bare Mo(110) as against amorphous HfO2 with 6.7 × 10¹⁴ OH/cm², initial uptake of MoO2Cl2 after the inhibitor (dimethylamino)trimethylsilane (100 Pa; a layer with a one-molecule gap in each cell wherever it stays), gas-phase precursor at a pressure of 10 Pa
functional: transition-state theory on optB88-vdW//r2SCAN+rVV10 (no better than guessing on published processes)
remark: r2SCAN+rVV10 missed its lab check on sticking probabilities; first steps on ideal surfaces, not a film's selectivity; one patch of a glass that a learned potential made; this approach missed its lab check on selectivity; uptake on Mo(110) may be too high
log10 of the uptake rate on Mo(110) over that on HfO2 (250 °C): 0.0